Simulation summary

We ran r²SCAN shifted to the HSE06 gap on CsPd(SO4)2 (space group P-1) and found that its RI (long-wavelength limit) is 2.36, its electronic dielectric constant is 5.56, its index of refraction n for 589 nm light is 1.50, its zero-frequency electronic birefringence Δn(0) is 1.171, its optical birefringence at 589 nm is 2.013 and its direct absorption edge (α = 1 μm⁻¹) is 1.28 eV.

When FrSb2S4 (space group P-1) is calculated with r²SCAN+rVV10 shifted to the HSE06 gap, the RI (long-wavelength limit) is 2.68, the electronic dielectric constant is 7.18, the index of refraction n for 589 nm light is 3.01, the zero-frequency electronic birefringence Δn(0) is 0.399, the optical birefringence at 589 nm is 0.595 and the direct absorption edge (α = 1 μm⁻¹) is 2.43 eV.

When Na2BiInTe4 (space group P2/m) is calculated with r²SCAN shifted to the HSE06 gap + SOC, the RI (long-wavelength limit) is 3.53, the electronic dielectric constant is 12.5, the index of refraction n for 589 nm light is 3.55, the zero-frequency electronic birefringence Δn(0) is 0.479, the optical birefringence at 589 nm is 0.272 and the direct absorption edge (α = 1 μm⁻¹) is 1.25 eV.

We ran r²SCAN+rVV10 shifted to the HSE06 gap on CuAlSe2 (space group P42/m) and found that its RI (long-wavelength limit) is 2.27, its electronic dielectric constant is 5.15, its index of refraction n for 589 nm light is 2.37, its zero-frequency electronic birefringence Δn(0) is 0.060, its optical birefringence at 589 nm is 0.078 and its Abbe value is 17. As measured, CuAlSe2 (chalcopyrite, I-42d) has a refractive index of 2.6 and an electronic permittivity of 6.3 (from refractive index squared).

When K3Y2TiS6 (space group C2/m) is calculated with r²SCAN shifted to the HSE06 gap, the RI (long-wavelength limit) is 2.12, the electronic dielectric constant is 4.51, the index of refraction n for 589 nm light is 2.22, the zero-frequency electronic birefringence Δn(0) is 0.135, the optical birefringence at 589 nm is 0.183 and the direct absorption edge (α = 1 μm⁻¹) is 2.40 eV.

When KHg2VBr8 (space group P-1) is calculated with r²SCAN+rVV10 shifted to the HSE06 gap, the RI (long-wavelength limit) is 1.99, the electronic dielectric constant is 3.96, the index of refraction n for 589 nm light is 2.07, the zero-frequency electronic birefringence Δn(0) is 0.188, the optical birefringence at 589 nm is 0.215 and the direct absorption edge (α = 1 μm⁻¹) is 2.54 eV.

When K3InPu2S6 (space group C2/m) is calculated with r²SCAN+rVV10 shifted to the HSE06 gap, the RI (long-wavelength limit) is 2.25, the electronic dielectric constant is 5.04, the index of refraction n for 589 nm light is 2.47, the zero-frequency electronic birefringence Δn(0) is 0.242, the optical birefringence at 589 nm is 0.468 and the direct absorption edge (α = 1 μm⁻¹) is 2.24 eV.

When Rb2NaNp3O12 (space group R-3m) is calculated with r²SCAN shifted to the HSE06 gap + SOC, the RI (long-wavelength limit) is 2.05, the electronic dielectric constant is 4.21, the index of refraction n for 589 nm light is 2.21, the zero-frequency electronic birefringence Δn(0) is 0.156, the optical birefringence at 589 nm is 0.298 and the direct absorption edge (α = 1 μm⁻¹) is 2.52 eV.

When RbNa2AcCl6 (space group R3) is calculated with r²SCAN+rVV10 shifted to the HSE06 gap, the RI (long-wavelength limit) is 1.64, the electronic dielectric constant is 2.69, the index of refraction n for 589 nm light is 1.66, the zero-frequency electronic birefringence Δn(0) is 0.009, the optical birefringence at 589 nm is 0.009 and the Abbe value is 46.

We ran r²SCAN shifted to the HSE06 gap on Cs2RbNpF8 (space group I-4m2) and found that its RI (long-wavelength limit) is 1.51, its electronic dielectric constant is 2.29, its index of refraction n for 589 nm light is 1.53, its zero-frequency electronic birefringence Δn(0) is 0.006, its optical birefringence at 589 nm is 0.006 and its Abbe value is 51.

We ran r²SCAN+rVV10 shifted to the HSE06 gap on AuSnF6 (space group P-1) and found that its RI (long-wavelength limit) is 1.62, its electronic dielectric constant is 2.61, its index of refraction n for 589 nm light is 1.65, its zero-frequency electronic birefringence Δn(0) is 0.101, its optical birefringence at 589 nm is 0.123 and its Abbe value is 23.

We ran r²SCAN shifted to the HSE06 gap on Ba2MgTe3O12 (space group R-3m) and found that its RI (long-wavelength limit) is 1.85, its electronic dielectric constant is 3.42, its index of refraction n for 589 nm light is 1.88, its zero-frequency electronic birefringence Δn(0) is 0.058, its optical birefringence at 589 nm is 0.062 and its Abbe value is 35.

When MgCdS2 (space group Pna21) is calculated with r²SCAN shifted to the HSE06 gap, the RI (long-wavelength limit) is 2.11, the electronic dielectric constant is 4.47, the index of refraction n for 589 nm light is 2.20, the zero-frequency electronic birefringence Δn(0) is 0.013, the optical birefringence at 589 nm is 0.017 and the Abbe value is 17.

When GaSbCl6 (space group P21/c) is calculated with r²SCAN+rVV10 shifted to the HSE06 gap, the RI (long-wavelength limit) is 1.86, the electronic dielectric constant is 3.47, the index of refraction n for 589 nm light is 1.91, the zero-frequency electronic birefringence Δn(0) is 0.106, the optical birefringence at 589 nm is 0.126 and the Abbe value is 26.

We ran r²SCAN shifted to the HSE06 gap on CaSO4 (space group P6422) and found that its RI (long-wavelength limit) is 1.55, its electronic dielectric constant is 2.41, its index of refraction n for 589 nm light is 1.56, its zero-frequency electronic birefringence Δn(0) is 0.036, its optical birefringence at 589 nm is 0.038 and its Abbe value is 77. When CaSO4 (P6422) is measured, the refractive index is 1.505 (soluble anhydrite). When CaSO4 (anhydrite, Cmcm) is measured, the electronic permittivity is 2.5 (polycrystal, optical frequencies) and the size of the birefringence is 0.044 (single crystal, average value for the natural mineral).

We ran r²SCAN+rVV10 shifted to the HSE06 gap on C14H18Cl2N2Pd (space group P-1) and found that its RI (long-wavelength limit) is 1.77, its electronic dielectric constant is 3.15, its index of refraction n for 589 nm light is 1.81, its zero-frequency electronic birefringence Δn(0) is 0.191, its optical birefringence at 589 nm is 0.208 and its Abbe value is 29.

When FeSb(PO4)2 (space group P21/m) is calculated with r²SCAN+U+rVV10 shifted to the HSE06 gap, the RI (long-wavelength limit) is 1.91, the electronic dielectric constant is 3.64, the index of refraction n for 589 nm light is 1.99, the zero-frequency electronic birefringence Δn(0) is 0.136, the optical birefringence at 589 nm is 0.182 and the Abbe value is 12.

When KTlAg2I4 (space group I222) is calculated with r²SCAN+rVV10 shifted to the HSE06 gap, the RI (long-wavelength limit) is 2.19, the electronic dielectric constant is 4.81, the index of refraction n for 589 nm light is 2.33, the zero-frequency electronic birefringence Δn(0) is 0.157, the optical birefringence at 589 nm is 0.180 and the Abbe value is 11.

We ran r²SCAN+U+rVV10 shifted to the HSE06 gap on CsPb2VBr8 (space group P-1) and found that its RI (long-wavelength limit) is 2.05, its electronic dielectric constant is 4.19, its index of refraction n for 589 nm light is 2.14, its zero-frequency electronic birefringence Δn(0) is 0.068, its optical birefringence at 589 nm is 0.111 and its direct absorption edge (α = 1 μm⁻¹) is 2.66 eV.

When GdBe3As3 (space group R-3) is calculated with r²SCAN shifted to the HSE06 gap, the RI (long-wavelength limit) is 3.41, the electronic dielectric constant is 11.6, the index of refraction n for 589 nm light is 4.46, the zero-frequency electronic birefringence Δn(0) is 0.340, the optical birefringence at 589 nm is 0.863 and the direct absorption edge (α = 1 μm⁻¹) is 1.55 eV.

When CsTiI2Cl (space group Cmcm) is calculated with r²SCAN+U+rVV10 shifted to the HSE06 gap, the RI (long-wavelength limit) is 1.92, the electronic dielectric constant is 3.70, the index of refraction n for 589 nm light is 1.98, the zero-frequency electronic birefringence Δn(0) is 0.057, the optical birefringence at 589 nm is 0.072 and the direct absorption edge (α = 1 μm⁻¹) is 3.60 eV.

We ran r²SCAN+rVV10 shifted to the HSE06 gap on C16H16BeN2O3 (space group P-1) and found that its RI (long-wavelength limit) is 1.81, its electronic dielectric constant is 3.28, its index of refraction n for 589 nm light is 1.89, its zero-frequency electronic birefringence Δn(0) is 0.312, its optical birefringence at 589 nm is 0.353 and its Abbe value is 12.

We ran r²SCAN shifted to the HSE06 gap on strontium orthotellurate (space group P21/c) and found that its RI (long-wavelength limit) is 1.81, its electronic dielectric constant is 3.27, its index of refraction n for 589 nm light is 1.83, its zero-frequency electronic birefringence Δn(0) is 0.014, its optical birefringence at 589 nm is 0.015 and its Abbe value is 50.

We ran r²SCAN+rVV10 shifted to the HSE06 gap on RaSr4Cl10 (space group R-3m) and found that its RI (long-wavelength limit) is 1.69, its electronic dielectric constant is 2.87, its index of refraction n for 589 nm light is 1.71, its zero-frequency electronic birefringence Δn(0) is 0.001, its optical birefringence at 589 nm is 0.001 and its Abbe value is 50.